Simulation summary

PBEsol on HSE06 geometries run on rutile TiO2 (P42/mnm), vacancy of O, charge 0, spin 1, about C1 symmetry, nucleus: Ti with 6 O at 1.98 to 2.05 Å, 7.52 Å from the atom with the most spin (remark: hardly checked against measurements for such a metal; much of the isotropic part may be the PAW potential's error; the orbital term is left out, and may be large) finished: ⁴⁷Ti isotropic hyperfine coupling constant = 6.55 MHz
r2SCAN on HSE06 geometries run on HfO2 (Pca21), Al on Hf's site next to Ti on Hf's site, charge 0, spin 1/2, about C1 symmetry, nucleus: Ti with 7 O at 1.84 to 2.70 Å, part of the defect, 2.7 Å from the atom with the most spin (remark: transition-metal guests' couplings missed their lab check; a lower, rearranged state exists; the electron may be partly the host's own; in a test radical the isotropic part was over 25% off the all-electron value) finished: ⁴⁷Ti isotropic hyperfine coupling constant = 1.53 MHz, ⁴⁷Ti anisotropic hyperfine coupling b (A∥ = a + 2b) = -0.06 MHz
r2SCAN on HSE06 geometries run on tetragonal SrTiO3 (I4/mcm), Re on Ti's site, charge 0, spin 3/2, about C4h symmetry, nucleus: Ti with 6 O at 1.93 to 1.96 Å, 3.92 Å from the atom with the most spin, mean of 6 alike (remark: hardly checked against measurements for such a metal; much of the isotropic part may be the PAW potential's error; some of the distortion may be the host's own; the orbital term is left out, and may be large; in a test radical the isotropic part was over 25% off the all-electron value) finished: ⁴⁷Ti isotropic hyperfine coupling constant = 0.82 MHz